DFT results

Within r²SCAN, a neutral vacant O site (Va(O)) (site 3 of 3) in monoclinic BiAlSr2O6 (space group P2_1/c) (40-atom cell) is found to have a theoretical gap between filled and empty levels of 1.329 eV.

Ag substituting for Mg (next to 1 S and 3 Se) in Mg2Cd3S2Se3 (space group Cm) (1 in 6) was studied in BEEF-vdW, where its theoretical widest gap near the Fermi level equals 1.077 eV and its theoretical gap between filled and empty levels equals 0.000 eV.

A (010) slab of monoclinic Al2MgBa2As4 (space group C2/m) (8.1 Å film) was studied in HSE, where its theoretical band gap equals 0.70 eV.

A (100) slab of tetragonal NbTaTi2N4 (space group I4/mmm) (6.5 Å film) was studied in GGA-PBEsol, where its work function equals 2.95 eV.

A (101) film of BaPt4Al4 (about 8 Å thick (on the ordered crystal's own axes)) was studied in BEEF-vdW, where its work function equals 4.39 eV.

Within GGA-PBEsol, a (101) slab of tetragonal Fe2NdSi2 (space group I4/mmm) (3.7 Å film) is found to have a net moment of 1.06 μB per atom.

tetragonal CdAlIn6Mg8 (space group I4/mmm) was studied in MACE-MPA-0 (machine-learned potential), where its transverse speed of sound in a polycrystal equals 1.692 km/s and its elastic Debye temperature equals 199.8 K.

Within GGA-PBEsol, orthorhombic Ga2ZnSr (space group Cmcm) is found to have a volume of 20.6 Å³ per atom.

Within HSE06+D3, a freestanding sheet of trigonal VCl3 (vanadium trichloride) (space group P-31m) (1 layer) is found to have a largest spin moment on one atom of 1.888 μB.

hexagonal In3PtPd2U3 (space group P-6) was studied in MACE-MPA-0 (machine-learned potential), where its bulk modulus equals 103 GPa.

Within MS0, a (010) slab of monoclinic ordered AlAs0.6Sb0.4 (space group Cm) (4.2 Å film) is found to have an electron affinity of 3.60 eV.

Within SevenNet-l3i5 (machine-learned potential), In5NP2As2 (space group Cm) is found to have a lowest optical phonon at the zone centre (negative if imaginary) of 58.61 cm⁻¹.

tetragonal AlFe5Si4 (space group P4/mmm) was studied in GGA-PBEsol, where its energy of formation equals -0.62 eV per atom.

Within HSE, Sr2Rh3PtGa4 (space group P-4m2) is found to have a density of states within about 0.4 eV of the Fermi level of 0.307 states/eV per atom.

Within GGA-PBEsol, a (110) slab of monoclinic Al5Ni3Pt2 (space group P2/m) (10.9 Å film) is found to have a work function of 4.58 eV.

A vanadium dopant on a W site in orthorhombic WO3 (tungstia) (space group Pbcm) (1 in 8) was studied in r²SCAN (remark: doubtful: the moment doesn't fit the electron count, so bands are partly filled on this k-mesh), where its net spin moment of the cell equals 0.784 μB and its largest spin moment on one atom equals 0.086 μB.